Computed values

Crystal	Symmetry	System	Functional	Remark	Result
AlGaAsSb	P3m1, no. 156	-	PBE	-	volume 27 Å³ per atom
Bi₈AuPd	C222, no. 21	-3% (100) biaxial strain	r2SCAN	-	density of states within about 0.2 eV of the Fermi level 0.563 states/eV per atom; energy relative to the unstrained cell 14.13 meV/atom; mean in-plane stress, positive in tension -2.513 GPa
Si₃C	P4̄m2, no. 115	+3.6% (001) biaxial strain	GFN1-xTB (tight binding)	-	density of states within about 0.2 eV of the Fermi level 0.088 states/eV per atom; energy relative to the unstrained cell 24.46 meV/atom; mean in-plane stress, positive in tension 6.668 GPa
In3P2As	P3m1	-	PET-OMat-S+D3(BJ) (machine-learned potential)	-	volume 27 Å³ per atom
NiCuAl2	P2/m	-0.5% biaxial strain in the (001) plane	WC	-	density of states within about 0.2 eV of the Fermi level 0.357 states/eV per atom; mean Fermi velocity 6.755 10⁵ m/s
NiInO₃	P4mm, no. 99	-	r2SCAN	not the ground state	density of states within about 0.2 eV of the Fermi level 0.157 states/eV per atom; spin polarisation near the Fermi level 84.95 %; largest spin moment on one atom 0.842 μB
ordered Si₀.₅Sn₀.₅	P6₃mc, no. 186	-	PET-OMAD-S (machine-learned potential)	-	energy of formation 0.1 eV per atom
GaW₄S₈	F4̄3m, no. 216	+1.5% (001) biaxial strain	vdW-DF2	doubtful: the average over energy may be far from the value at the Fermi level itself, and can even change the other way	density of states within about 0.4 eV of the Fermi level 0.376 states/eV per atom
cubic PbCsF₃	-	-	HSE06@PBE	-	theoretical smallest direct gap 3.956 eV
SiCO₄	P2, no. 3	-	PBEsol	-	hole mass (harmonic mean over directions) 3.936 m_e
L11 PtCo	R3̄m, no. 166	-4.5% axial strain in the [0001] direction	MEAM (force field)	-	energy relative to the unstrained cell 20.68 meV/atom; uniaxial stress, positive in tension -10.68 GPa
ZnCd₂CaO₄	Amm2, no. 38	-	PBEsol	-	energy of formation -1.6 eV per atom
InGa3AlSb5	R3m	-	PET-OMAD-S+D3(BJ) (machine-learned potential)	-	elastic Debye temperature 227.4 K
Ti₂WTa₄C₇	Cm, no. 8	-2.4% (001) biaxial strain	r2SCAN	-	energy relative to the unstrained cell 27.20 meV/atom; mean in-plane stress, positive in tension -17.18 GPa
Ca₂Si₂S₃Te₃	C2/m, no. 12	in the unit cell of Cd₂Si₂S₃Te₃	rev-vdW-DF2	doubtful	density of states within about 0.2 eV of the Fermi level 0.292 states/eV per atom
W3MoSe8	Pmm2	+1.5% biaxial strain in the (010) plane	HSE06@PBE	-	theoretical band gap 1.2 eV
NbTaRb₂O₆	P4/mmm, no. 123	-	MACE-MPA-0 (machine-learned potential)	without LO-TO splitting	top optical phonon 766 cm⁻¹
Ba2BiTaO6	R-3	+1% uniaxial strain along [0001]	PBEsol	doubtful	hole mass (harmonic mean over directions) 0.400 m_e
ordered Si₀.₅Ge₀.₅	Cm, no. 8	-1% (010) biaxial strain	PBEsol	-	lattice constant a 20.20 Å; lattice constant b 3.953 Å; lattice constant c 6.735 Å; density 3.957 g/cm³; mean distance to the nearest neighbour 2.381 Å; shortest distance from Si to its first shell of neighbours 2.350 Å
Li2LuCl5	I4/m	-	r2SCAN	doubtful	hole mass (harmonic mean over directions) 1.256 m_e
PbTiSr₂O₆	P4/mmm, no. 123	-	MS2	-	hole mass (harmonic mean over directions) 1.256 m_e
Ir₃NdB₂	P6/mmm, no. 191	+2.4% axial strain in the [112̄0] direction	PBEsol	-	density of states within about 0.2 eV of the Fermi level 1.317 states/eV per atom; spin polarisation near the Fermi level 87.96 %; largest spin moment on one atom 3.119 μB; energy relative to the unstrained cell 7.390 meV/atom; uniaxial stress, positive in tension 7.362 GPa
HfNbCN	R3m	-3% uniaxial strain along [1-100]	r2SCAN	-	lattice constant a 3.116 Å; lattice constant c 15.84 Å; density 10.92 g/cm³; mean distance to the nearest neighbour 2.212 Å; shortest distance from N to its first shell of neighbours 2.238 Å; longest distance from N to its first shell of neighbours 2.292 Å
Zn₂CuTe₃	P3m1, no. 156	pressure: 2 GPa	PW91	-	density of states within about 0.2 eV of the Fermi level 0.380 states/eV per atom